{"compound": "MoRh2Co", "space_group": "I4/mmm, #139", "method": "HISS", "magnetic moment [μB/atom]": 0.66}
{"compound": "KAuBr3", "system": "(100) film, roughly 11 angstroms thick, using the ordered phase's crystallographic axes, outermost bromine atoms replaced by iodine", "method": "HSE06", "CBM depth below vacuum [eV]": 5.01}
{"compound": "Sc4Ir2Si", "space_group": "R-3m, #166", "method": "r²SCAN", "atomic volume [Å3/atom]": 18.8}
{"compound": "YCo2Ge2", "space_group": "P4/nmm, #129", "system": "(1 0 0) slab, film 4.0 angstroms in thickness", "method": "HSEsol", "remark": "doubtful", "density of states within about 0.2 eV of the Fermi energy [states/eV per atom]": 0.578}
{"compound": "V2W3CN4", "space_group": "P3m1, #156", "method": "rev-vdW-DF2", "density of states within about 0.4 eV of the Fermi energy [states/eV per atom]": 0.390}
{"compound": "Ti3Zr2C2N3", "space_group": "C2/m, #12", "system": "(1 0 0) slab, film 4.5 angstroms in thickness", "method": "vdW-DF-cx", "remark": "doubtful: it includes the strain energy of another functional's geometry", "surface energy σ [J/m2]": 4.29}
{"compound": "ScAgP2Se6", "space_group": "P-31c, #163", "system": "sheet, 1-layer slab", "method": "LDA", "CBM depth below vacuum [eV]": 4.09}
{"compound": "epsilon-Ti2N", "space_group": "P4_2/mnm, #136", "system": "(1 1 0) slab, film 10.4 angstroms in thickness", "method": "PET-OMAD-S (machine-learned potential)", "surface energy σ [J/m2]": 2.32}
{"compound": "Co20Al3B6", "space_group": "Fm-3m, #225", "system": "B-site Se, 1/6 substitution", "method": "PBEsol+DMFT", "max. long-lived d moment (PM state) [μB]": 0.699, "largest instantaneous d-shell magnetic moment [μB]": 1.560}
{"compound": "Ba2SrCaS4", "space_group": "P2/m, #10", "system": "S-site As (next to 3 Ba, 1 Ca and 2 Sr), 1/16 substitution", "method": "RS-DDH", "remark": "doubtful: the run may have ended in a false, metastable or unconverged electronic or spin state", "theoretical largest energy gap near the Fermi level [eV]": 1.858, "theoretical energy gap between occupied and unoccupied states [eV]": 0.000}
{"compound": "MgAl2Se2S2", "space_group": "C2", "method": "PET-OMat-S+D3(BJ) (machine-learned potential)", "formation energy [eV atom⁻¹]": -1.10}
{"compound": "RbSnCl3", "space_group": "P2_1/m, #11", "system": "(1 0 0) slab, film 22.0 angstroms in thickness", "method": "HSE06", "CBM depth below vacuum [eV]": 2.30}
{"compound": "Y4AsPSe2", "space_group": "P2/m, #10", "system": "P-site Te, 1/4 substitution", "method": "r²SCAN", "density of states within about 0.4 eV of the Fermi energy [states/eV per atom]": 0.329}
{"compound": "ZnVO3", "space_group": "Pnma, #62", "system": "(1 0 0) slab, film 10.2 angstroms in thickness", "method": "r²SCAN", "magnetic moment [μB/atom]": 0.20}
{"compound": "AuCu5Sn6", "space_group": "R-3, #148", "system": "(11-20) slab, film 10.8 angstroms in thickness", "method": "r2SCAN+D3(BJ)-ATM+SOC", "theoretical E_gap [eV]": 0.00}
{"compound": "Ba2LiOsO6", "space_group": "Fm-3m, #225", "system": "neutral Ba vacancy, 40 atoms/cell", "method": "r²SCAN", "average outward displacement of the defect's nearest neighbors [angstrom]": 0.042, "maximum host-atom displacement Δr_max [angstrom]": 0.057}
{"compound": "CoSeBr", "space_group": "C2/m, #12", "system": "sheet, 2 ML", "method": "HISS", "ionization potential (IP) [eV]": 6.79}
{"compound": "RbLiMoO4", "space_group": "P6_3, #173", "method": "HSE06", "formation energy [eV atom⁻¹]": -2.17}
{"compound": "Rh2PdSn", "space_group": "I4/mmm, #139", "system": "neutral Pd vacancy, 32 atoms/cell", "method": "OFR2", "density of states within about 0.4 eV of the Fermi energy [states/eV per atom]": 1.069}
{"compound": "Mg2Rh3In", "space_group": "Cmmm, #65", "system": "neutral In vacancy, 54 atoms/cell", "method": "PBEsol", "density of states within about 0.4 eV of the Fermi energy [states/eV per atom]": 0.650}
{"compound": "NaBa4B3N6", "space_group": "Im-3m, #229", "system": "N-site O, 1/12 substitution", "method": "r²SCAN", "unit cell dimension a [angstrom]": 7.919, "mean shortest interatomic distance from the doping site [angstrom]": 1.311, "per-atom volume change ΔV/V0 [%]": 0.222}
{"compound": "HfZrTa2Se8", "system": "neutral Se vacancy (next to 2 Hf and 1 Ta) in a sheet, 36 atoms/cell", "method": "r²SCAN", "density of states within about 0.4 eV of the Fermi energy [states/eV per atom]": 0.317}
{"compound": "SrCaIrPtSn4", "space_group": "Amm2, #38", "method": "r²SCAN", "density of states within about 0.4 eV of the Fermi energy [states/eV per atom]": 0.358, "GH [GPa]": 33.96, "VRH-averaged elastic modulus E [GPa]": 87.48, "Sr2IrPtSn4–Ca2IrPtSn4 mixing energy (Amm2 endmembers as reference) [meV/atom]": 3.915, "Poisson's ratio from the Hill-averaged bulk and shear moduli": 0.288, "speed of sound (longitudinal, polycrystalline) [km s⁻¹]": 3.623}
{"compound": "ScGa3Al2P6", "space_group": "C222, #21", "method": "r²SCAN", "CBM effective mass [m_e]": 0.45}